Computed values

Q: What does r2SCAN meta-GGA give for Rb2SeCl4IBr [I4mm]?
A: The electron effective mass is 0.46 electron masses.

Task: estimate the DFT (PBEsol) result for SrB2O4 [Cccm].
Answer: electron effective mass 0.84 electron masses

Task: estimate the HSE06 hybrid DFT result for KLi2P [Pmmn].
Answer: electron effective mass 0.32 electron masses

Task: estimate the r2SCAN meta-GGA result for ZnCd3Te4 [Pmm2].
Answer: electron effective mass 0.09 electron masses

Task: estimate the GLLB-SC result for SrGeN2 [I-42d].
Answer: electron effective mass 0.33 electron masses

Q: What does r2SCAN meta-GGA give for Sr4SSe3 [P4/mmm] (remark: doubtful)?
A: The electron effective mass is 0.40 electron masses.

Q: What does DFT (PBEsol) give for Ag5BrI4 [I4/mmm] (remark: doubtful)?
A: The electron effective mass is 0.29 electron masses.

Q: What does DFT (PBEsol) give for Na2Li2ZrO4 [C2/m]?
A: The electron effective mass is 0.60 electron masses.

Q: What does r2SCAN meta-GGA give for Rb5AgO2Te [P4/mmm]?
A: The electron effective mass is 0.60 electron masses.

Q: What does vdW-DF3-opt1 give for Mg3HgO4 [P-43m]?
A: The electron effective mass is 0.22 electron masses.

Task: estimate the rMS-RPBEl result for Ga2AlBAs4 [R3m] (remark: doubtful: the gap is so narrow that the bands may be inverted).
Answer: electron effective mass 0.10 electron masses

Q: What does HSE06 hybrid DFT give for Lu2Cl3I3 [P-6] (remark: doubtful)?
A: The electron effective mass is 0.74 electron masses.